Compound, Symmetry, System, Theory, Remark, Result, experiment
Zr3Nb5C4N4, P1, "neutral N vacancy (site 1 of 4), 32-atom cell", r²SCAN, -, DOS within ~0.4 eV of EF 0.324 states/eV per atom, -
Mg2Rh, "Cmcm, #63", "neutral v_Mg defect (12-fold site), 36 atoms per supercell", PBEsol, -, DOS within ~0.4 eV of EF 0.326 states/eV per atom, -
tellurium disulfide, "C2, #5", "2D slab, 2L", PET-OMat-S+D3(BJ) (machine-learned potential), -, cleavage energy Ecl 0.40 J/m², -
CrF6InSc(100) slab, "C2, #5", thickness t = 11.6 Å, HSE06, -, calculated energy gap 4.25 eV, -
PtTi3, "Pm-3n, #223", "Au_Pt defect, substituted fraction x = 1/8", HISS, doubtful: the cell isn't fully relaxed, DOS within ~0.4 eV of EF 0.752 states/eV per atom, -
HfSe4Sr2, "P2_1/m, #11", -, MACE-MPA-0+D3(BJ) (machine-learned potential), -, ΔHf -1.70 eV per atom, -
Mg2Pb2Se3Te(010) slab, "P1, #1", thickness t = 4.2 Å, PET-MAD-S 1.6 (machine-learned potential), -, E_surf 0.24 J/m², -
Fe2KRbSe4, "C2, #5", "Pb_Fe defect (site 2 of 2), substituted fraction x = 1/8", PET-OMat-S (machine-learned potential), -, ΔE_sub 0.54 eV, -
S5SeSr6(010) slab, "C2/m, #12", thickness t = 19.1 Å, HSE06, -, conduction band minimum below the vacuum level 1.60 eV, -
vanadium ditelluride, "R3m, #160", "2D slab, 4L", r2SCAN+D3(BJ), doubtful, conduction band minimum below the vacuum level 5.05 eV, -
C5CrTi2V2, "R3m, #160", -, r²SCAN, -, DOS within ~0.4 eV of EF 0.394 states/eV per atom; spin polarization around the Fermi energy 15.59 %; maximum atom-resolved spin moment 1.931 Bohr magnetons, -
lutetium orthovanadate, "C2/c, #15", "Pt_Lu defect, substituted fraction x = 1/4", r²SCAN, -, ΔE_sub 11.46 eV, -
CoRuSi2Ti2(100) slab, "Pmn2_1, #31", thickness t = 5.7 Å, HSE06, -, calculated energy gap 0.00 eV, -
GeS3Se3Sn2, "P3m1, #156", "neutral Sn_i defect, 36-atom host supercell, chemical potentials taken from the elemental phases", PET-OMat-S+D3(BJ) (machine-learned potential), -, ΔEf -0.50 eV, -
yttrium scandate(001) slab, "Pnma, #62", thickness t = 10.8 Å, r2SCAN+D3(BJ), -, calculated energy gap 4.04 eV, "YScO3 (phase not stated): band gap = 5.8 eV (film, co-sputtered on Ge)"
H2S2Sr, "P-3m1, #164", "neutral v_S defect, 45-atom host supercell, chemical potentials taken from the elemental phases", rVV10, -, ΔEf 2.30 eV, -